DFT results

Crystal  Case  Method  Forward barrier E<sub>a</sub>,fwd, referenced to the adsorbed reactant [eV]  Reverse activation barrier from the separately adsorbed products [eV]
the reaction N2H4* → NH2NH* + H* on Ru(10-15) precovered with 1.2 dmbd per nm²  1.69 nm² cell, dmbd: 2,3-dimethylbutadiene  RPBE//rev-vdW-DF2  0.74  1.17